{"compound": "Tb3MnNiB6", "space_group": "P63/m", "method": "GGA-PBE", "heat of formation [eV atom⁻¹]": -0.27}
{"compound": "monoclinic ordered In0.6Al0.4Sb", "space_group": "#5", "method": "PBE+D3(BJ)", "remark": "doubtful: it includes the strain energy of another functional's geometry", "heat of formation [eV atom⁻¹]": -0.06}
{"compound": "monoclinic RuCoSi2", "space_group": "#4", "method": "SevenNet-l3i5 (machine-learned potential)", "heat of formation [eV atom⁻¹]": -0.59}
{"compound": "tetragonal LiSbS2", "space_group": "#123", "method": "r²SCAN", "heat of formation [eV atom⁻¹]": -0.73}
{"compound": "monoclinic ordered HgS0.75Te0.25", "space_group": "#8", "method": "GGA-PBEsol", "heat of formation [eV atom⁻¹]": -0.13}
{"compound": "CaMn3Si7", "space_group": "R-3c", "method": "GGA-PBE", "heat of formation [eV atom⁻¹]": -0.17}
{"compound": "hexagonal TaTiS2Se2", "space_group": "#187", "method": "PBE+D3(BJ)", "heat of formation [eV atom⁻¹]": -1.06}
{"compound": "trigonal Ga3AlAs2Bi2", "space_group": "#156", "method": "PET-MAD-S 1.6 (machine-learned potential)", "heat of formation [eV atom⁻¹]": -0.19}
{"compound": "trigonal ordered Cd0.5Zn0.5Se", "space_group": "#156", "method": "GGA-PBE", "heat of formation [eV atom⁻¹]": -0.65}
{"compound": "V4InC3", "space_group": "P63/mmc", "method": "GGA-PBE", "heat of formation [eV atom⁻¹]": -0.49}
{"compound": "monoclinic ScInAlN3", "space_group": "#8", "method": "vdW-DF-C09", "remark": "doubtful: it includes the strain energy of another functional's geometry", "heat of formation [eV atom⁻¹]": -1.29}
{"compound": "monoclinic HfTi5C2N2", "space_group": "#5", "method": "GGA-PBEsol", "heat of formation [eV atom⁻¹]": -1.18}